[PBEsol ΔSCF on r²SCAN+rVV10 geometries] clean α-Al2O3(0001) slab, surface O atom (bonded to 3 Al, and to N of the adsorbate; 0.2 Å below the adsorbate-free surface's top heavy atom) beside intact adsorbed NH, coverage 0.73 per nm²: O 1s BE (vs. E_vac of the adsorbate-free surface, one-point calibration to experiment) = 537.41 eV, ΔEB(O 1s) relative to the substrate line = 1.95 eV
[r²SCAN ΔSCF on r²SCAN+rVV10 geometries] (100)-oriented Si0.5Ge0.5 in the 2×1 dimer reconstruction with one chemisorbed H at every dimer atom, O atom (in C9H21O3Ti; bonded to C and Ti; one of 3 alike) of the adsorbed product of the step Si-H* + Ti(OiPr)4 → Si-Ti(OiPr)3* + iPrOH, coverage 0.82 per nm² (remark: its lab check passed, but had no case like this; one random arrangement of the alloy; the product may have lower forms): O 1s BE (vs. E_vac of the adsorbate-free surface, one-point calibration to experiment) = 536.08 eV
[PBEsol ΔSCF on r²SCAN+rVV10 geometries] bare monoclinic-phase ZrO2 (-111) substrate, surface O atom (bonded to 2 Zr, and to Si of the adsorbate; level with the adsorbate-free surface's top heavy atom) beside intact adsorbed trisilylamine, coverage 0.75 per nm² (remark: its lab check passed, but had no case like this; at best metastable, as a reacted form is lower): O 1s BE (vs. E_vac of the adsorbate-free surface, one-point calibration to experiment) = 535.30 eV, ΔEB(O 1s) relative to the substrate line = -0.03 eV
[r²SCAN ΔSCF on r²SCAN+rVV10 geometries] amorphous SiO2 with 4.1 OH per nm², surface O atom (bonded to Si, and to Si of the adsorbate; 0.3 Å below the adsorbate-free surface's top heavy atom; one of 2 alike) beside the adsorbed product of the step O-H* + O-SiF3* → (O)2SiF2* + HF (earlier: SiF4 binds at O-H and loses F as HF), coverage 0.69 per nm² (remark: its lab check passed, but had no case like this; one small patch, and a learned potential made the glass; the surface is metastable, as it has a lower form; the product may have lower forms): O 1s BE (vs. E_vac of the adsorbate-free surface, one-point calibration to experiment) = 538.89 eV, ΔEB(O 1s) relative to the substrate line = 0.68 eV, initial-state contribution to the O 1s core-level shift relative to the substrate peak = 0.31 eV, core-hole screening contribution to the O 1s BE shift relative to the substrate signal = 0.37 eV
[r²SCAN ΔSCF on r²SCAN+rVV10 geometries] SnO2(110) (rutile), hydroxylated, with 4.7 terminal OH/nm² and 4.7 bridging OH/nm², surface O atom (bonded to 2 Sn, and to Zn of the adsorbate; 0.7 Å below the adsorbate-free surface's top heavy atom; one of 2 alike) beside the adsorbed product of the step O-H* + O-ZnEt* → (O)2Zn* + C2H6 (earlier: ZnEt2 binds at O-H and loses Et as C2H6), coverage 0.78 per nm² (remark: its lab check passed, but had no case like this; the product may have lower forms): O 1s BE (vs. E_vac of the adsorbate-free surface, one-point calibration to experiment) = 535.44 eV, ΔEB(O 1s) relative to the substrate line = -0.56 eV, initial-state contribution to the O 1s core-level shift relative to the substrate peak = -0.59 eV, core-hole screening contribution to the O 1s BE shift relative to the substrate signal = 0.03 eV
[r²SCAN ΔSCF on r²SCAN+rVV10 geometries] uncovered (111) face of iridium, O atom (in CO; bonded to C) of the adsorbed product of the step W(CO)6 → W(CO)5* + CO*, coverage 0.98 per nm² (remark: its lab check passed, but had no case like this; the product may have lower forms): BE(O 1s) relative to the Fermi edge with single-line experimental calibration = 532.06 eV
[r²SCAN ΔSCF on r²SCAN+rVV10 geometries] clean (0001) surface of hexagonal La2O3, O atom (bonded to Ru, and to La of the surface; one of 3 alike) of intact adsorbed RuO4, coverage 0.83 per nm² (remark: its lab check passed, but had no case like this; a little less sure, as it converged slowly): O 1s BE (vs. E_vac of the adsorbate-free surface, one-point calibration to experiment) = 535.05 eV
[PBEsol ΔSCF on r²SCAN+rVV10 geometries] (111) facet of In2O3 in the bixbyite structure, hydroxylated to 3.4 bridging OH per nm², surface O atom (bonded to 3 In, and to In of the adsorbate; 0.4 Å below the adsorbate-free surface's top heavy atom) beside the adsorbed product of the step O-InMe2* + H2O → O-InMe(OH)* + CH4 (earlier: InMe3 binds at O-H and loses Me as CH4), coverage 0.56 per nm² (remark: its lab check passed, but had no case like this; the product may have lower forms): O 1s BE (vs. E_vac of the adsorbate-free surface, one-point calibration to experiment) = 534.42 eV, ΔEB(O 1s) relative to the substrate line = 0.36 eV
[PBEsol ΔSCF on r²SCAN+rVV10 geometries] bare monoclinic HfO2(001), surface O atom (bonded to 4 Hf; 2.8 Å below the adsorbate-free surface's top heavy atom) beside reacted SiH(NMe2)3 (split into C4H13N2Si (on Hf and O) and C2H6N (on Hf)), coverage 0.95 per nm² (remark: its lab check passed, but had no case like this; the surface is metastable, as it has a lower form; other products may be lower): O 1s BE (vs. E_vac of the adsorbate-free surface, one-point calibration to experiment) = 536.20 eV, ΔEB(O 1s) relative to the substrate line = 0.02 eV
[HSE06 ΔSCF on r²SCAN+rVV10 geometries] hydroxyl-terminated wurtzite ZnO(0001) with bridging OH at a surface density of 5.6 nm⁻², surface O atom (bonded to H and Zn, and to Hf of the adsorbate; donating an H bond to O; 0.5 Å above the adsorbate-free surface's top heavy atom; one of 2 alike) beside intact adsorbed HfCp(NMe2)3, coverage 0.92 per nm² (remark: its lab check passed, but had no case like this; the slab has an unscreened polarization field; partly dissociated, with a bond stretched by over 18%; the slab's own field lowers the top's lines by roughly 0.2 eV against the substrate's; a bond of the surface opens): O 1s BE (vs. E_vac of the adsorbate-free surface, one-point calibration to experiment) = 533.64 eV, ΔEB(O 1s) relative to the substrate line = 0.52 eV
[PBEsol ΔSCF on r²SCAN geometries] orthorhombic Hf0.5Zr0.5O2 MIM structure (W(001) electrodes, O excess of 6.0 atoms/nm²), O atom (bonded to 2 Zr at 2.11 to 2.18 Å and 1 W at 2.11 Å; 1.8 Å from the defect's centre; 2.0 Å into the orthorhombic Hf0.5Zr0.5O2 from the electrode's outer plane that the polarization points towards) at an O vacancy (2.1 Å into the orthorhombic Hf0.5Zr0.5O2 from the electrode's outer plane that the polarization points towards) in a stack (remark: atoms' shifts narrowly missed their lab check; one small model of the interface; the stack has a lower, rebuilt form; the oxide's binding energies are probably too high): O 1s XPS peak position in binding energy (EF = 0, calibrated to one measured peak) = 530.51 eV
[r²SCAN ΔSCF on r²SCAN+rVV10 geometries] bare Mo(110), O atom (in C11H10Co2O5; bonded to C, and to 2 Mo of the surface) of the adsorbed product of the step CCTBA → CO* + C11H10Co2O5* (CCTBA dissociates at its Co-C bond), coverage 0.89 per nm² (remark: its lab check passed, but had no case like this; the product may have lower forms): BE(O 1s) relative to the Fermi edge with single-line experimental calibration = 531.27 eV